ferroelectric Pca2_1 Hf0.5Zr0.5O2(001) film sandwiched between Pt(110) electrodes under short-circuit conditions, 8 cation planes thick, ordered alloy, fcc Pt strained to fit the film, abrupt single-domain model, polarization counted from cubic fluorite, at the interface that the polarization points toward; r2SCAN+rVV10 (remark: not checked against measurements; the electrode is strained by up to 5.7%; an electrode reconstructed; the film reconstructed here); interfacial Zr–Pt contact density (Zr in the film, Pt in the electrode): 12.6 per nm²; closest Zr(film)···Pt(electrode) contact: 2.66 angstrom; average Zr–Pt contact length (Zr in the film, Pt in the electrode): 3.18 angstrom